Calculated properties

According to HSE06+D3(BJ), β-Ge3N4 in P63/m has a computed bandgap energy of 3.52 eV.
At the GGA-PBEsol level, LiAgF2 in R-3m (-3% uniaxial strain along [1-100]) shows a computed bandgap energy of 1.71 eV.